Computed values

We ran HISS on the (1 0 1) face of Tl₂MnCl₂Br₄ (I4/mmm) (17.1 Å thick film) and found that its net magnetization is 0.33 Bohr magnetons per atom. When the point defect Nb_{Ti} in A15 Ti₃Pd (1-in-24 replacement) is calculated with HSE06, the density of states within about 0.4 eV of the Fermi energy is 0.835 states/eV per atom. We ran PET-OMat-S (machine-learned potential) on the point defect Te_{As}[0] in Pd₇ZnAs₂Te₂ (I4/mmm) (pure-element reservoirs, 24-atom supercell) and found that its ΔEf is 0.06 eV. When the (1 0 0) face of BeHgS₂ (Pmn2₁) (7.4 Å thick film) is calculated with r²SCAN, the valence band maximum below the vacuum level is 6.37 eV. We ran MACE-MPA-0 (machine-learned potential) on perovskite YRuO₃ (remark: without LO-TO splitting) and found that its highest-frequency Γ mode without LO–TO splitting is 512 cm^-1. When a neutral Cu vacancy (next to 9 Cu, 2 La and 1 Ni) in LaNiCu11 (P-1) (26-atom cell, from the pure elements) is calculated with r2SCAN+rVV10, the ΔEf is 1.19 eV. When the (110) surface of Ti2WRh (P4/mmm) (6.6 Å film) is calculated with GGA-PBEsol, the calculated band gap is 0.00 eV. We ran r²SCAN on the point defect V_{Ag}[0] in AgCuSbS₄ (Imma) (pure-element reservoirs, 28-atom supercell) and found that its ΔEf is 0.82 eV. When the point defect Zr_{Cu} in Sr₂CuO₃ (Immm) (1-in-5 replacement) is calculated with GGA-PBEsol, the density of states within about 0.4 eV of the Fermi energy is 0.247 states/eV per atom. When the (11-20) face of BaLa₂Co (P-3m1) (10.1 Å thick film) is calculated with AM05, the density of states within about 0.2 eV of the Fermi energy is 1.207 states/eV per atom. When the point defect Mo_{Ti} (11-fold site) in Ti₂As (P31m) (1-in-18 replacement) is calculated with r2SCAN+D3(BJ)+SOC (remark: doubtful: it includes the strain energy of another functional's geometry), the energy of substitution is 1.47 eV. When the point defect Liᵢ[0] in CaFeGaO₄ (Cmcm) (supercell of 28 atoms) is calculated with r²SCAN, the maximum atomic displacement in the host lattice is 0.342 angstrom. We ran HSEsol on the (1 1 0) face of MnCoPtGa (F-43m) (6.3 Å thick film) and found that its density of states within about 0.2 eV of the Fermi energy is 0.386 states/eV per atom, its spin polarization near EF is -13.44 % and its largest local magnetic moment (spin contribution) is 4.259 Bohr magnetons. We ran r2SCAN+SOC on the (10-10) face of Hf₆ZnSn₂ (P-62m) (6.6 Å thick film) (remark: doubtful: it includes the strain energy of another functional's geometry) and found that its surface energy σ is 1.98 J m⁻². When the (110) surface of GdAu2In (Fm-3m) (4.9 Å film) is calculated with GGA-PBEsol, the surface energy σ is 1.02 J m⁻². When Zr₃MoRu₂Si₃ (Amm2) is calculated with r²SCAN, the heat of formation is -0.93 eV per atom. When the (0001) face of Au₂Cu₃ (R-3m) (14.3 Å thick film) is calculated with EAM (force field), the surface energy σ is 1.35 J m⁻². As measured, Cu0.6Au0.4 (alloy) has a mean surface energy of 0.93 J/m² (1123 K). When the (1 1 0) face of Sc₅MnCu₄ (P4/mmm) (4.5 Å thick film) is calculated with LDA (remark: doubtful), the net magnetization is 0.27 Bohr magnetons per atom. When the (1 1 0) face of Zr₄AuIn₃ (P4/mmm) (6.6 Å thick film) is calculated with HSE06, the calculated band gap is 0.00 eV. We ran HSE06 on RuIr₅ (Cmmm) and found that its density of states within about 0.2 eV of the Fermi energy is 0.667 states/eV per atom. We ran r²SCAN on Ge substituting for Si (next to 2 Pd, 2 Si and 4 Ti) in ZrTi2PdSi4 (Pm) (25% Ge) and found that its lattice parameter a is 5.193 angstrom, its cell length b is 3.709 angstrom, its c lattice constant is 6.687 angstrom, its mean dopant–neighbour distance over the 8 closest atoms is 2.691 angstrom and its volume change per atom is 2.902 %. When the (100) surface of SrRh2Al2 (P4/nmm) (8.6 Å film) is calculated with r²SCAN, the calculated band gap is 0.00 eV. When the (100) surface of Zr6C2N (P42/mnm) (10.8 Å film) is calculated with HISS, the density of states within about 0.2 eV of the Fermi energy is 0.448 states/eV per atom. We ran PET-OMat-S (machine-learned potential) on the point defect Ir_{Si}[0] in LaIr₂GeSi (I4mm) (pure-element reservoirs, 25-atom supercell) and found that its ΔEf is 1.63 eV. When the (1 0 0) face of Zn₂Cr₃O₈ (C2/m) (14.2 Å thick film) is calculated with rMS-RPBEl, the electron work function is 5.34 eV. We ran r²SCAN on CoRu₃Ni₂Ga₆ (I4mm) (remark: doubtful: it includes the strain energy of another functional's geometry) and found that its heat of formation is -0.34 eV per atom. We ran r2SCAN+D4+SOC on Ag₄Zn₄AlGa₃Te₁₂ (P1) (remark: doubtful: it includes the strain energy of another functional's geometry) and found that its energy relative to the composition-weighted average of AgZnGaTe₃ and AgZnAlTe₃ in their Cm forms is 0.177 meV atom⁻¹. When the point defect Ir_{Ti}[0] in TiTaIr₂ (P4/mmm) (supercell of 32 atoms) is calculated with GGA-PBEsol, the density of states within about 0.4 eV of the Fermi energy is 0.574 states/eV per atom. We ran r²SCAN on the point defect V_{O}[0] in La₂BiO₂ (I4/mmm) (supercell of 25 atoms) and found that its density of states within about 0.4 eV of the Fermi energy is 0.281 states/eV per atom. We ran r²SCAN on a vanadium-on-Mn substitution in Hf₂MnFeIr₂Al₂ (P-4m2) (1-in-4 replacement) and found that its lattice parameter a is 4.387 angstrom, its c lattice constant is 6.374 angstrom, its mean dopant–neighbour distance over the 8 closest atoms is 2.744 angstrom and its volume change per atom is -0.034 %. When S substituting for O (site 1 of 3) in ScMnO3 (P21/c) (1 in 24) is calculated with rev-vdW-DF2+U (remark: not the ground state), the total spin magnetic moment of the cell is 32 Bohr magnetons and the largest local magnetic moment (spin contribution) is 3.861 Bohr magnetons. We ran r²SCAN on the point defect Ge_{Si} in SrIrSi (P2₁3) (1-in-8 replacement) and found that its density of states within about 0.4 eV of the Fermi energy is 0.555 states/eV per atom.